First-principles data

At the r2SCAN level, GeSiN2O in Cc shows an atomic volume of 12.8 Å3/atom.

At the PBEsol level, Sr₂AgGa in Amm2 shows an atomic volume of 30.2 Å3/atom.